DFT results

formula, space group, system, theory, largest lasting moment of a d shell in the paramagnet [μB], largest instantaneous moment of a d shell [μB]
NbWO4, I41md, "neutral Nb vacancy, 36-atom cell", PBEsol+DMFT, 0.132, 1.447